{"formula": "thermal ALD of WSi2 on Si-terminated tetragonal WSi2(112) from WO2Cl2, then SiH4, then H2", "case": "doses: 10 Pa for 2 s then 100 Pa for 10 s then 100 Pa for 10 s, with 5 s purges", "xc": "a mean-field microkinetic model on optB88-vdW//rev-vdW-DF2 (worse than guessing on published processes)", "remark": "this model missed its lab check; some by-products' volatility is assumed; saturation is unsure, as dense layers rebuild the surface; no growth of WSi2, with solid SiO2 favoured; that may be false, as this functional puts deposition too far uphill; not yet steady", "net Si growth per cycle (100 °C) [atoms/nm²]": -0.0064, "net W growth per cycle (100 °C) [atoms/nm²]": 0.013, "net Si growth per cycle (200 °C) [atoms/nm²]": 0.18, "net W growth per cycle (200 °C) [atoms/nm²]": 0.00}
{"formula": "thermally driven ALD of TiSi2 on the silicon-terminated (021) plane of its C49 polymorph (cell edges b > c > a), dosing TiCl4 and then SiH3Cl", "case": "doses: 10 Pa for 2 s then 100 Pa for 10 s, with 5 s purges", "xc": "a mean-field microkinetic model on r2SCAN+rVV10//rev-vdW-DF2 (worse than guessing on published processes)", "remark": "this model missed its lab check; some by-products' volatility is assumed; saturation is unsure, as dense layers rebuild the surface; no growth of TiSi2; that may be false, as this functional puts deposition too far uphill", "net Si growth per cycle (100 °C) [atoms/nm²]": 0.00, "net Ti growth per cycle (100 °C) [atoms/nm²]": 0.00, "net Si growth per cycle (200 °C) [atoms/nm²]": 0.00, "net Ti growth per cycle (200 °C) [atoms/nm²]": 0.00, "net Si growth per cycle (300 °C) [atoms/nm²]": 0.012, "net Ti growth per cycle (300 °C) [atoms/nm²]": 0.0060}